compound & symmetry & system & functional & remark & result \\
\hline
ZrVRh$_6$ & P4/mmm & - & HISS & - & DOS near E$_F$ (about ±0.4 eV) 0.428 states/eV per atom \\
Ag$_2$SnSb & P2$_1$/m & - & rev-vdW-DF2 & - & DOS near E$_F$ (about ±0.4 eV) 0.374 states/eV per atom \\
TaMoSe$_3$Te & Cm & - & r²SCAN+D3(BJ) & - & DOS near E$_F$ (about ±0.4 eV) 0.315 states/eV per atom \\
Cr$_2$AgS$_4$ & I4$_1$/amd & neutral He in an interstitial position (He$_{\mathrm{i}}$), 28-atom supercell & DFT (PBEsol) & doubtful: the cell, or its vacuum, may be too small for this result & DOS near E$_F$ (about ±0.4 eV) 0.300 states/eV per atom; electron spin polarization in an energy window around E$_F$ 85.14 %; total spin moment per cell 22 Bohr magnetons \\
Mg$_5$Rh$_4$In & P4/mmm & - & DFT (PBEsol) & - & DOS near E$_F$ (about ±0.4 eV) 0.559 states/eV per atom \\
WPt$_6$Cu & P4/mmm & Ga dopant on a Pt site (Ga$_{\mathrm{Pt}}$) (next to 4 Cu and 8 Pt), 1 of 24 replaced & DFT (PBEsol) & - & DOS near E$_F$ (about ±0.4 eV) 0.589 states/eV per atom \\
Hf$_2$Ga$_2$Al & Fdd2 & - & DFT (r2SCAN) & - & DOS near E$_F$ (about ±0.4 eV) 0.452 states/eV per atom \\
Co$_3$Si$_2$Ge & P$\bar{3}$m1 & - & mBEEF & - & DOS near E$_F$ (about ±0.4 eV) 0.311 states/eV per atom; electron spin polarization in an energy window around E$_F$ -21.94 %; largest on-site spin moment 0.947 Bohr magnetons \\
V$_2$Ir$_3$Zn & P4/mmm & Au dopant on a Zn site (Au$_{\mathrm{Zn}}$), 1 of 4 replaced & HSEsol & - & DOS near E$_F$ (about ±0.4 eV) 0.633 states/eV per atom \\
ordered Sn$_{0.2}$Ge$_{0.8}$ & Cm & - & HSEsol & - & DOS near E$_F$ (about ±0.4 eV) 0.019 states/eV per atom \\
Fe2P-type Pt$_2$Ge & P$\bar{6}$2m & - & DFT (LDA) & - & DOS near E$_F$ (about ±0.4 eV) 0.236 states/eV per atom \\
orthorhombic AlNiIrY$_2$ & Imm2, no. 44 & Pd$_{Ir}$ defect, 25% Pd substitution & DFT (LDA) & - & DOS near E$_F$ (about ±0.4 eV) 0.773 states/eV per atom \\
beta-W & - & Ir at a substitutional site (Ir$_{\mathrm{W}}$) (12-fold site), 1 of 32 replaced & DFT (LDA) & - & DOS near E$_F$ (about ±0.4 eV) 0.515 states/eV per atom \\
MnCo$_3$Al$_4$ & P4/mmm & - & DFT (PBEsol) & - & DOS near E$_F$ (about ±0.4 eV) 0.521 states/eV per atom; electron spin polarization in an energy window around E$_F$ -16.56 %; largest on-site spin moment 1.958 Bohr magnetons \\
MnPt3O6 & Cmmm & - & DFT (PBEsol) & not the ground state; doubtful: the moment doesn't fit the electron count, so bands are partly filled on this k-mesh & DOS near E$_F$ (about ±0.4 eV) 0.250 states/eV per atom; electron spin polarization in an energy window around E$_F$ 2.22 %; largest on-site spin moment 4.192 Bohr magnetons \\
ordered Hf$_{0.5}$Ti$_{1.5}$Al & P$\bar{3}$m1 & Pb dopant on an Al site (Pb$_{\mathrm{Al}}$), 1 of 12 replaced & hybrid DFT (HSE06) & - & DOS near E$_F$ (about ±0.4 eV) 0.675 states/eV per atom \\
alpha′-Ag$_3$In & - & - & PBEsol+SOC & - & DOS near E$_F$ (about ±0.4 eV) 0.313 states/eV per atom \\
Ru$_3$Pt$_4$NiAl$_4$ & Cm & Pb dopant on a Pt site (Pb$_{\mathrm{Pt}}$) (next to 3 Al and 5 Ru), 1 of 12 replaced & DFT (r2SCAN) & - & DOS near E$_F$ (about ±0.4 eV) 0.670 states/eV per atom \\
Ca$_3$Pd$_2$ & P4/mbm & neutral Ca-site vacancy (V$_{\mathrm{Ca}}$) (4-fold site), 30-atom supercell & DFT (PBEsol) & - & DOS near E$_F$ (about ±0.4 eV) 0.467 states/eV per atom \\
ordered W$_{0.75}$Mo$_{0.25}$Ge$_{0.5}$Si$_{1.5}$ & Pm & neutral Si-site vacancy (V$_{\mathrm{Si}}$) (next to 1 Mo, 5 Si and 4 W), 24-atom supercell & DFT (r2SCAN) & - & DOS near E$_F$ (about ±0.4 eV) 0.355 states/eV per atom \\
Ru$_5$Rh$_7$ & P2/m & Au dopant on a Rh site (Au$_{\mathrm{Rh}}$) (next to 5 Rh and 7 Ru), 1 of 14 replaced & MS1 & - & DOS near E$_F$ (about ±0.4 eV) 0.989 states/eV per atom \\
Eu$_2$ZnCu$_3$Ga$_4$ & Cm & - & HISS & - & DOS near E$_F$ (about ±0.4 eV) 0.384 states/eV per atom; electron spin polarization in an energy window around E$_F$ -2.35 %; largest on-site spin moment 6.973 Bohr magnetons \\
Pd4Cu3In2 & C2/m & neutral Cu-on-Pd antisite (next to 6 Cu, 3 In and 3 Pd), 36-atom cell & DFT (r2SCAN) & - & DOS near E$_F$ (about ±0.4 eV) 0.329 states/eV per atom \\
ordered Ba$_{0.75}$Sr$_{0.25}$Mg$_2$ & P3m1 & - & rev-vdW-DF2 & - & DOS near E$_F$ (about ±0.4 eV) 0.728 states/eV per atom \\
Mg$_5$Pt$_6$Al & Immm & - & DFT (r2SCAN) & - & DOS near E$_F$ (about ±0.4 eV) 0.216 states/eV per atom \\
Nb$_2$Si & I4/mcm & - & DFT (LDA) & - & DOS near E$_F$ (about ±0.4 eV) 0.724 states/eV per atom \\
Zr2WMoS8 & Pm & neutral S vacancy (site 2 of 8), 24-atom cell & vdW-DF & - & DOS near E$_F$ (about ±0.4 eV) 0.488 states/eV per atom \\
Hf2TiRh2NiAl3 & Amm2 & Ge substituting for Al (10-fold site), 1 in 9 & vdW-DF & - & DOS near E$_F$ (about ±0.4 eV) 0.492 states/eV per atom \\
cubic Laves phase PuIr$_2$ & - & - & DFT (r2SCAN) & - & DOS near E$_F$ (about ±0.4 eV) 1.614 states/eV per atom; electron spin polarization in an energy window around E$_F$ 69.82 %; largest on-site spin moment 4.888 Bohr magnetons \\
rhombohedral BaBiO$_3$ & - & - & DFT (r2SCAN) & - & DOS near E$_F$ (about ±0.4 eV) 0.039 states/eV per atom \\
InSnSb & R3m & Cd dopant on an In site (Cd$_{\mathrm{In}}$) (site 1 of 2), 1 of 8 replaced & rev-vdW-DF2 & - & DOS near E$_F$ (about ±0.4 eV) 0.397 states/eV per atom \\
LaYSbO$_2$ & I4mm & N dopant on an O site (N$_{\mathrm{O}}$), 1 of 10 replaced & hybrid DFT (HSE06) & - & DOS near E$_F$ (about ±0.4 eV) 0.141 states/eV per atom \\